Crystal & Space group & Method & Conduction-band density-of-states effective mass [m_e] & Effective DOS N$_{c}$ (T = 300 K) [cm⁻³] & E$_{CB2}$ − E$_{CB1}$ [eV] & Hole effective mass [m_e] & m$_{dh}$* [m_e] & VB effective density of states at 300 K [cm⁻³] \\
\hline
Cd2(HF2)(PF6)F2 & P-1 & DFT (r2SCAN) & 0.54 & 1e+19 & 2.36 & 6.9 & 14 & 1.2e+21 \\